Compound	Symmetry	Functional	Volume per atom [Å^3/atom]
Ti8N7 (titanium nitride)	Fm-3m	r2SCAN	10